reaction MoCp(CO)2* → MoCp(CO)* + CO* on Mo(321) by rev-vdW-DF2 (remark: this method puts whole depositions too far uphill) => reaction energy (each species adsorbed separately) -0.33 eV
bare TiN(100), reaction RuO4 → RuO3* + O* at a full inhibitor layer of 1,3-dimethylimidazol-2-ylidene (bound by IMe → C5H7N2* + ½ H2; 3.4 per nm²), 1.78 nm² cell by r2SCAN+rVV10 (remark: not checked against measurements; its electronic state is in doubt; other bonds change too) => reaction energy (from the separated reactants to the adsorbed products) -6.31 eV
the reaction HI* + O* → OH* + I* on Al/Ir-terminated IrAl(110) by optB88-vdW//rev-vdW-DF2 (remark: not checked against measurements) => reaction energy (each species adsorbed separately) -1.31 eV
SiO₂(101) surface (α-cristobalite) bearing 4.9 OH/nm² as single silanols, reaction O-Hf(NEtMe)3* + O3 → O-Hf(NEtMe)2(NMeCHMe-OOOH)* (oxidant's insertion; following O-H* + Hf(NEtMe)4 → O-Hf(NEtMe)3* + HNEtMe; the grafted Hf is bonded to one O and one OH of the surface), surface cell area 1.63 nm² by HSE06-D3(BJ)//r2SCAN+rVV10 (remark: not checked against measurements) => reaction energy (from the separated reactants to the product) -2.29 eV
ScI* + H* → Sc* + HI* over the Al/Sc-terminated Al₃Sc (111) surface by rev-vdW-DF2 (remark: this method puts whole depositions too far uphill) => reaction energy (each species adsorbed separately) 2.66 eV
(0001) surface of β-Si₃N₄ with 6.0 OH and 6.0 NH groups per square nanometre, reaction N-H* + MoOF4 → N-MoOF3* + HF, 1.50 nm² surface unit cell by HSE06-D3(BJ)//r2SCAN+rVV10 (remark: not checked against measurements; the gaseous product is hardly bound there; the slab has a lower form) => reaction energy (from the separated reactants to the adsorbed products) 0.96 eV
Si₀.₅Ge₀.₅(100)-(2×1) with the dangling bond of each dimer atom saturated by one Cl, reaction Cl* + AsH3 → AsH2* + HCl, 1.22 nm² surface unit cell by HSE06-D3(BJ)//r2SCAN+rVV10 (remark: not checked against measurements; one random arrangement of the alloy) => reaction energy (from the separated reactants to the adsorbed products) 0.10 eV, reaction energy (from the separated reactants to the separated products) 0.12 eV, desorption energy of the gaseous product 0.01 eV
amorphous HfO2 with 6.7 OH per nm², reaction HfCl4 → HfCl3* + Cl* at a full inhibitor layer of hexanethiol (bound by HexSH + OH* → C6H13S* + H2O; 4.2 per nm²), less one molecule per cell,, 1.19 nm² cell by HSE06-D3(BJ)//r2SCAN+rVV10 (remark: not checked against measurements; one patch of a glass that a learned potential made) => reaction energy (from the separated reactants to the adsorbed products) -1.54 eV
dissociation of Ta(NH₂)Br₃* into Ta(NH₂)Br₂* and Br* on N-terminated ε-TaN(10-11) by r2SCAN+rVV10//rev-vdW-DF2 (remark: this method puts whole depositions too far uphill) => reaction energy (each species adsorbed separately) -0.69 eV
otherwise clean Ge(001)-2×1, strained by −3.0% in its plane, reaction H* + H* → H2(g) (recombinative desorption) at neighbouring atoms of two dimers in one row (Ge-H and Ge-H), 2.41 nm² cell by r2SCAN+rVV10 (remark: not checked against measurements; a state with two lone dangling bonds may have a lower, spin-polarized form) => reaction energy (to the separated products) 0.83 eV, reaction energy (to the adsorbed products, before desorption) 1.04 eV
bare (110) face of tungsten, reaction Mo(cht)(CO)3 → Mo(cht)(CO)2* + CO* (Mo(cht)(CO)3 = tricarbonyl(cycloheptatriene)molybdenum) at a full inhibitor layer of acetylacetone (enol) (bound by Hacac → C5H7O2* + ½ H2; 2.7 per nm²), 1.48 nm² surface unit cell by rev-vdW-DF2//r2SCAN+rVV10 (remark: not checked against measurements; other bonds change too) => reaction energy (from the separated reactants to the adsorbed products) -0.35 eV
surface reaction CH₃CH(CH₃)NCCHN_ads → CH₃C(CH₃)NCCHN_ads + H_ads on CoAl(110), Al/Co termination by optB88-vdW//rev-vdW-DF2 (remark: not checked against measurements) => reaction energy (each species adsorbed separately) -0.48 eV